Calculated properties

At the ωB97M-V//ωB97X-D3(BJ) level, gaseous Pd(CO)3 (name: tricarbonylpalladium) shows a Pd 4d character of the vertically ionized orbital of 62 %, a C 2s character of the vertically ionized orbital of 14 %, a C 2p character of the vertically ionized orbital of 12 %, an O 2p character of the vertically ionized orbital of 8 % and a r_rms (ionized orbital, vertical ionization) of 1.5 Å. At the r2SCAN meta-GGA level, the O-site N dopant in amorphous InGaZnO (In/Ga/Zn = 2/1/1) (charge -1, as a nitride ion, with N bonded to Zn at 1.90 Å, Zn at 1.95 Å, In at 2.10 Å, In at 2.12 Å) (remark: a learned potential made the glass) shows a highest local vibrational mode frequency of the defect (harmonic, frozen host) of 692 cm⁻¹ and a Bader charge on that N atom of -1.53 e. According to r²SCAN ΔSCF on r²SCAN+rVV10 geometries, a surface Mo atom (bonded to 10 Mo, and to In of the adsorbate; level with the adsorbate-free surface's top heavy atom; one of 3 alike) beside reacted InCl3 (split into In (on Mo) and 3 × Cl (on Mo)) on adsorbate-free Mo(110) (coverage 0.89 per nm²) (remark: its lab check passed, but had no case like this; other products may be lower) has an EB(Mo 3d5/2) (EF = 0, calibrated to one experimental line) of 227.57 eV, a Mo 3d5/2 relative binding energy (substrate line set to zero) of -0.32 eV, an initial-state term of ΔEB(Mo 3d5/2) relative to the substrate line of -0.25 eV and a core-hole screening contribution to the Mo 3d5/2 BE shift relative to the substrate signal of -0.07 eV. At the BEEF-vdW on rev-vdW-DF2 geometries level, an ordered monolayer of the aminosilane C12H29NSi (O-H* + R-SiMe2(NMe2) → O-SiMe2R* + HNMe2, R = octyl) on (0001)-oriented α-Al2O3 with a hydroxylated surface (15.3 bridging OH sites/nm²) (2.56 molecules per nm², 2 per cell) (remark: this kind of calculation missed its lab check; such changes were mostly too negative) shows a work function shift relative to the uncoated surface, from the vacuum potential step in the absence of band bending of 0.36 eV. According to rev-vdW-DF2, the surface reaction CH3NHCHCH2_ads → CH3NHCHCH_ads + H_ads on CoSi(100), Co/Si termination has a dTS(C-H), breaking bond of 1.66 Å, a magnitude of the imaginary vibrational wavenumber at the saddle point, slab kept rigid of 592 cm⁻¹, a net charge on the adsorbate at the saddle point (Bader partitioning) of -0.31 e and an E_ZPE(TS) − E_ZPE(IS) of -0.17 eV. According to DFT-LDA, wurtzite Al0.75Sc0.25N with Ga on 16.7% of the cation sites ((0001) film at -1% biaxial strain, one quasi-random Al28Sc12Ga8N48 cell, uniform polarization reversal through the layered hexagonal structure) (remark: not checked against measurements) has a ΔEsw (switching barrier) of 369.6 meV per formula unit and a ΔE between final and initial polarization states, E_final − E_initial, with dopants kept on their original sites of 4.2 meV per formula unit. According to DFT-LDA, wurtzite GaN alloyed with Y at 16.7% of the cation sites (stress-free, one quasi-random Ga40Y8N48 cell, single domain) (remark: not checked against measurements) has a piezoelectric tensor component e33 of 1.43 C/m², a piezoelectric tensor component e31 of -0.62 C/m², a piezoelectric tensor component e15 of -0.37 C/m² and a thin-film piezoelectric stress constant e31,f (clamped) of -1.21 C/m². According to HISS, an N vacancy near the Si3N4/polar-GaN interfaces (3.4 Å into the amorphous Si3N4 from interface 1, the Ga face, (0001), of GaN against Si3N4, at a site bonded to 3 Si, Fermi level at the VBM of GaN, against N2 molecules) (remark: one site in one model; not checked against measurements) has an E^f (q = +1) of 2.82 eV, an E^f (q = 0) of 6.04 eV and an E^f (q = -1) of 9.72 eV. At the ωB97M-V//ωB97X-D3(BJ) level, the gas-phase dissociative electron attachment e⁻ + RuCp2 → RuCp + Cp⁻ (remark: not checked against measurements) shows a thermochemical threshold Eth(0 K) of 4.07 eV. At the ωB97X-D3(BJ) level, gaseous RuI(CO)3 (name: tricarbonyliodoruthenium) shows a maximum C–Ru–I valence angle of 180 °. At the HSE06 hybrid DFT level, normal In-O bond near the interface of a-SiO2 on a-InGaZnO4 (1.8 Å into the amorphous InGaZnO4 from interface 1, total charge 0, reaction: among the atoms of In-O + HF, a step that breaks In-O, In-O, Zn-O, Zn-F, Zn-O and O-H and forms In-O, In-F, Zn-O, Zn-O and O-H) (remark: one path at one site in one model; a more direct path may be much lower; may include a change elsewhere in the stack; not checked against measurements) shows an ETS relative to neutral site + HF(g) of 1.00 eV. According to r²SCAN+rVV10, a single Mo adatom on the W(110) surface whose outermost layer is one-quarter Ru (remark: this method missed its lab check on metal adatoms; the added element's arrangement is assumed) has an adatom binding energy relative to the free atom (negative = bound) of -5.109 eV.